{"formula": "CaCuMg", "sg": "Cmcm", "xc": "DFT-r2SCAN", "states at the Fermi level [per eV per atom]": 0.51}
{"formula": "CsNaGa2Cl8", "sg": "R-3", "xc": "r2SCAN+rVV10", "band centre from the valence band top (filled shells, Cl 3p) [eV]": -1.08}
{"formula": "Sr4ZnGa3", "sg": "Imm2", "xc": "DFT-r2SCAN", "elastic constant (C11) [GPa]": 49.2, "elastic constant (C12) [GPa]": 24.4, "elastic constant (C13) [GPa]": 22.1, "elastic constant (C22) [GPa]": 48.8, "elastic constant (C23) [GPa]": 24.6, "elastic constant (C33) [GPa]": 32.0}
{"formula": "GeInNaS4", "sg": "Cmcm", "xc": "r2SCAN+rVV10", "volume [Å³ per atom]": 23.8}
{"formula": "MgRhSr", "sg": "P4/nmm", "xc": "DFT-r2SCAN", "volume [Å³ per atom]": 23.9}
{"formula": "Rb3NbF6", "sg": "P-1", "xc": "DFT-r2SCAN", "formation energy [eV per atom]": -3.02}
{"formula": "CaCl6PbRb2", "sg": "P2_1/c", "xc": "r2SCAN+rVV10", "field gradient Vzz (Rb) [×10²¹ V/m²]": -1.61, "field gradient's asymmetry (Rb)": 0.05, "quadrupole coupling size (Rb) [MHz]": 5.20, "highest NQR line (Rb) [MHz]": 2.60, "field gradient Vzz (Ca) [×10²¹ V/m²]": 0.32, "field gradient's asymmetry (Ca)": 0.53}
{"formula": "Mn2ZrF8·6H2O", "sg": "C2/c", "xc": "r2SCAN+U+rVV10", "volume [Å³ per atom]": 9.0}